Simulation summary

- (100)-oriented orthorhombic NTaTi surface [Pnma, #62], outermost layer TiN, subsurface TiN: r2SCAN meta-GGA vacuum work function 2.8 eV
- (001)-oriented tetragonal AlLa2Zn surface [P4/mmm, #123], outermost layer La, subsurface Al: r2SCAN meta-GGA vacuum work function 3.1 eV
- (001)-oriented tetragonal Ce2CoIn8 surface [P4/mmm, #123], outermost layer 2 In, subsurface CeIn: r2SCAN meta-GGA vacuum work function 4.2 eV
- SrAu3In3 [Pmmn], (001) surface, ending in 2 In over Au: r2SCAN meta-GGA vacuum work function 4.0 eV
- (10-11)-oriented phi-Al10Mn3 surface, outermost layer Mn2Al, subsurface 3 Al: r2SCAN meta-GGA vacuum work function 4.1 eV
- (11-21)-oriented hexagonal InLaRh surface [P-62m, #189], outermost layer 2 Rh, subsurface 2 La: r2SCAN meta-GGA vacuum work function 3.2 eV
- (11-20)-oriented rhombohedral Bi6NbO12 surface [R-3, #148], outermost layer Bi, subsurface O and O: r2SCAN meta-GGA vacuum work function 5.2 eV
- (01-12)-oriented rhombohedral Pd6Te surface [R-3m, #166], outermost layer Pd, subsurface Pd, Pd and Te: r2SCAN meta-GGA vacuum work function 4.7 eV